Computed values

formula; symmetry; functional; calculated band gap [eV]
monoclinic Ge1 Pd1 S4; P2/m, no. 10; vdW-DF2; 0.60